Calculated properties

crystal; case; method; mean distance from N to 2 La neighbours (for the defect's N, 70-site cell, one k-point) [Å]; mean distance from F to 3 La neighbours (for the defect's F, 70-site cell, one k-point) [Å]
hexagonal lanthana; nearest-neighbor F_O–N_O pair, charge -2, at a 6-fold site of O and a 4-fold site of O, C1 symmetry; HSE06 at r2SCAN's lattice; 2.280; 2.733